Sn4Pd3IrCa2 (space group P-4m2, No. 115), lead at the tin position (site 1 of 3), substituted fraction x = 1/16 by r2SCAN meta-GGA → substitution energy 0.55 eV
Nb5Se4 (space group I4/m), Al substituting for Nb (7-fold site), 1 in 15 by MACE-MPA-0 (machine-learned potential) → substitution energy 1.05 eV
PbPdF6 (space group R-3, No. 148), chlorine at the fluorine position, substituted fraction x = 1/24 by r2SCAN meta-GGA → substitution energy 1.45 eV
ScGe2TaO8 (space group I-4m2, No. 119), sulfur at the oxygen position (site 1 of 2), substituted fraction x = 1/32 by SOGGA (remark: doubtful: it includes the strain energy of another functional's geometry) → substitution energy 4.19 eV
Al3AgNi2 (space group P3m1, No. 156), cobalt at the nickel position (6-fold site), substituted fraction x = 1/8 by optB88-vdW (remark: doubtful: it includes the strain energy of another functional's geometry) → substitution energy 0.25 eV
Sc6GeSe2S3 (space group C2/m), Lu substituting for Sc (site 2 of 2), 1 in 18 by DFT (PBEsol) → substitution energy 0.08 eV
D024 Pt3Ti (space group P63/mmc, No. 194), indium at the titanium position (site 1 of 2), substituted fraction x = 1/8 by BEEF-vdW (remark: doubtful: it includes the strain energy of another functional's geometry) → substitution energy 2.23 eV
FeSi-type ruthenium monosilicide, zinc at the silicon position, substituted fraction x = 1/16 by DFT-LDA (remark: doubtful: it includes the strain energy of another functional's geometry) → substitution energy 1.51 eV
Heusler InAu2Hf, zinc at the indium position, substituted fraction x = 1/8 by DFT (PBEsol) (remark: doubtful) → substitution energy -0.33 eV
HgCuSeBr (space group Pmma, No. 51), antimony at the mercury position (site 2 of 2), substituted fraction x = 1/8 by AM05 (remark: doubtful: it includes the strain energy of another functional's geometry) → substitution energy 1.64 eV
ZnInAsSe (space group R3m), Ga substituting for Zn, 1 in 7 by DFT-LDA → substitution energy 0.91 eV
WK3O3F3 (space group R3, No. 146), rubidium at the potassium position (site 2 of 3), substituted fraction x = 1/12 by r2SCAN+D3(BJ)-ATM → substitution energy 0.25 eV
Sn3Pd3Mg2 (space group P63/mcm, No. 193), cadmium at the magnesium position, substituted fraction x = 1/8 by DFT (PBEsol) → substitution energy 0.52 eV
CaSrGe (space group P31m, No. 157), barium at the strontium position, substituted fraction x = 1/9 by DFT (PBEsol) → substitution energy 0.10 eV
In3Mg4 (space group P63/m, No. 176), silver at the magnesium position (next to 9 In and 3 Mg), substituted fraction x = 1/16 by r2SCAN+SOC (remark: doubtful: it includes the strain energy of another functional's geometry) → substitution energy 0.14 eV
TiSn2O4 (space group P42/mbc, No. 135), zirconium at the tin position, substituted fraction x = 1/8 by HSE06 hybrid DFT (remark: doubtful: it includes the strain energy of another functional's geometry) → substitution energy -2.31 eV